Calculated properties

shorted ferroelectric capacitor with P4mm PbTiO₃(001) meeting the terminal Ru plane of RuAl(001) at both interfaces, 16-cation-plane film, TiO₂-terminated at the bottom and PbO-terminated at the top, RuAl (CsCl type) strained to the film in-plane lattice, sharp interfaces, single domain, polarization up toward the top electrode, plane numbering starting at the interface the polarization points away from by r2SCAN+rVV10 (remark: not checked against measurements; the electrode is strained by up to 8.0%) => g(EF) for cation layer 7 1.9e-06 per eV per cation, g(EF) for cation layer 8 2.7e-07 per eV per cation, g(EF) for cation layer 9 4.1e-06 per eV per cation, g(EF) for cation layer 10 6e-06 per eV per cation, g(EF) for cation layer 11 8.2e-05 per eV per cation, g(EF) for cation layer 12 0.00016 per eV per cation
hafnium orthosilicate (I4₁/amd, no. 141), pair made of a Si-on-Hf antisite and a P atom occupying a Si lattice site (SiHf–PSi), charge state +1, Cs symmetry by HSE06 at r2SCAN's lattice (remark: the structure may be metastable in r2SCAN) => average distance between the defect P atom and 4 neighboring O atoms 1.534 Å
c(4×4)β reconstruction of clean AlAs(001), reaction Sb2(g) → Sb2* (adsorption of a growth species), periodic cell with a 1.28 nm² cross section by HSE06-D3(BJ)//r2SCAN+rVV10 (remark: a bond of the slab itself opens; includes a rearrangement of the surface; its k-points omit Γ, so the gap may be too wide) => computed gap of the thin slab including surface states, with the molecule adsorbed 1.40 eV, post-adsorption slab HOMO vs. E_vac -4.86 eV, lowest unoccupied orbital energy of the slab–adsorbate system, relative to vacuum -3.46 eV
aluminum nitride, O in an interstitial position (Oᵢ), overall spin moment 1 μB when the defect charge is +1, 0 μB when it is 0 by DD-r2SCAN (remark: the same atoms are lower as another defect) => (0/+1) defect level above the top of the valence band 1.61 eV, (0/+1) defect level below the bottom of the conduction band 5.04 eV
bixbyite In2O3 (Ia-3), Ga on In's site next to Hf on In's site, charge +1, on the In site with 6 O at 2.18 Å and the In site with 6 O at 2.13 to 2.23 Å, atom: O with 1 Hf at 2.06 Å, 1 Ga at 2.13 Å and 2 In at 2.28 to 2.29 Å, 2.1 Å from the defect by HSE06 ΔSCF on r2SCAN geometries (remark: such values missed their lab check) => O 1s core-level shift relative to the perfect crystal 0.41 eV
amorphous indium gallium oxide with an atomic In:Ga ratio of 1:1, Ga atom (bonded to 5 O; 3.02 Å from the defect) at an O vacancy (charge +2; the missing O was bonded to 2 In and 1 Ga; nearest metals In at 2.1 Å, In at 2.7 Å, Ga at 3.0 Å, Ga at 3.0 Å and Ga at 3.2 Å) by DFT (r2SCAN) (remark: not checked against measurements; a learned potential made the glass; includes a lasting rearrangement of the glass; without the cell's charged background, about 0.2 eV higher per unit of positive charge; with the core hole its sign may differ) => Ga 1s BE shift (initial state only) vs. mean Ga BE of the defect-free film -0.12 eV, initial-state Ga 1s core-level shift (CLS) from the same atom's binding energy in the pristine structure -0.01 eV
Si₀.₅Ge₀.₅ grown pseudomorphically on Si(001), Ge atom (bonded to 1 H at 1.67 Å, 1 Si at 2.37 Å and 2 Ge at 2.41 Å; bonded to the added H; 0.9 Å into the Si0.5Ge0.5 from the interface) at interstitial H (charge +1; at the interface) in a stack by hybrid DFT (HSE06) (remark: one small model of the interface) => Ge IAO charge (ground state) 0.19 e
beta-gallium(III) oxide (C2/m, no. 12), Br atom occupying an O lattice site (BrO), charge +2, spin 1/2, on the O site with 3 Ga at a mean 1.91 Å, about C1 symmetry, nucleus: Br with 3 Ga at 2.48 to 2.64 Å and 2 O at 2.51 to 2.81 Å, part of the defect, 2.51 Å from the atom with the most spin by DD-PBE0 on HSE06 geometries (remark: this charge is never the stable one) => ⁷⁹Br nuclear quadrupole coupling constant (NQCC), eQV_zz/h 188 MHz, integrated spin magnetization in the atom's Voronoi volume 0.245 electrons